cubic silicon (Fd-3m), Cl interstitial at the perfect screw dislocation, Burgers vector 1/2⟨110⟩, line along ⟨110⟩, core structure: glide set, reconstructed with a double period, one defect per 15.4 Å of line; r²SCAN; d_NN(Cl) at the dislocation core, q = +1: 2.26 Å; Löwdin atomic charge of Cl at the dislocation core (defect charge state +1): -0.06 e; core-centre distance of the minimum-energy site, charge +1: 0.0 Å; excess Voronoi volume of its most stable site in the clean dislocation core, for charge state +1: 4.7 %